DFT results

According to r²SCAN+D4, monoclinic Bi2Mg3S2Cl8 (C2/m, No. 12) has a ΔHf of -1.41 eV per atom.
Experiment gives SnTe (Fm-3m) a formation enthalpy of -60.7 kJ/mol, or -0.315 eV/atom (298 K). At the PBEsol level, tetragonal tin monotelluride (SnTe) (I4/mmm, No. 139) shows a ΔHf of -0.22 eV per atom.
According to PBEsol, trigonal Sn2TaTi3 (P-3m1, No. 164) has a ΔHf of -0.36 eV per atom.
According to PBEsol, monoclinic Ga8Ni3CoBa4 (Cm, No. 8) has a ΔHf of -0.42 eV per atom.